Calculated properties

orthorhombic CaVO₃(100) surface in Pnma, No. 62, t_film = 5.3 Å
functional: hybrid DFT (HSE06)
remark: doubtful: it includes the strain energy of another functional's geometry
surface energy per unit area: 0.91 J/m^2

Sc5Fe in C2/m, (100) surface, 5.1 Å film
functional: hybrid DFT (HSE06)
remark: doubtful: it includes the strain energy of another functional's geometry
surface energy per unit area: 1.16 J/m^2

ordered Hf₀.₇₅Ti₀.₂₅O₂ in P4̄3m, No. 215
functional: WC
calculated widest DOS gap near the Fermi level EF: 3.388 eV
calculated HOMO-LUMO gap: 3.388 eV

TiIrCoSi in F-43m
functional: SevenNet-0 (machine-learned potential)
remark: not the ground state; without LO-TO splitting
ω_max(Γ): 239 cm^-1

ordered Cd₀.₄Zn₀.₆S₀.₈Se₀.₂(100) surface in Imm2, No. 44, t_film = 7.9 Å
functional: DFT (r2SCAN)
CBM depth below vacuum: 3.81 eV

ordered Sn₀.₂₅Si₀.₇₅ in Pm, No. 6, V_Si[0] (site 2 of 9), 24-atom cell, Si-rich growth conditions
functional: SevenNet-l3i5 (machine-learned potential)
formation energy E_f: 0.25 eV

Ta₆Mo₅Co in Immm, No. 71
functional: DFT (PBEsol)
bulk modulus B: 244 GPa

Cd₅Hg₂Te₇ in Cm, No. 8, V_Hg[0] (site 1 of 2), 42-atom simulation cell, with respect to the elemental phases
functional: r2SCAN+D3(BJ)-ATM
remark: doubtful: it includes the strain energy of another functional's geometry
formation energy E_f: 2.00 eV

Co₃Ni₂O₈(100) surface in C2/m, No. 12, t_film = 13.3 Å
functional: r2SCAN+rVV10
magnetic moment: 0.39 μB per atom

ordered InP₀.₅As₀.₅(010) surface in Cm, No. 8, t_film = 6.3 Å
functional: HSE12
valence band maximum below the vacuum level: 5.58 eV

CeBr3 in P63/m, (10-10) surface, 13.8 Å film
functional: hybrid DFT (HSE06)
magnetic moment: 0.25 μB per atom

HfGeO₄(100) surface in P4/nbm, No. 125, t_film = 5.1 Å
functional: DFT (PBEsol)
CBM depth below vacuum: 3.98 eV

Hf6BGe2 in P31m, W substituting for Hf (14-fold site), 1 in 18
functional: r2SCAN+D3(BJ)-ATM
energy of substitution: 0.42 eV

ordered CdS₀.₇₅Te₀.₂₅(112̄0) surface in R3m, No. 160, t_film = 8.5 Å
functional: BLYP+D3
calculated min. direct gap: 1.544 eV

Mg₆CrNiO₈ in P4/mmm, No. 123, Ni_Mg[0] (site 2 of 3), 32-atom simulation cell, with respect to the elemental phases
functional: DFT (PBEsol)
formation energy E_f: 4.25 eV

LaAg₂Al₂(100) surface in I4/mmm, No. 139, t_film = 9.0 Å
functional: r2SCAN+D4
DOS within ~0.2 eV of EF: 0.666 states/eV per atom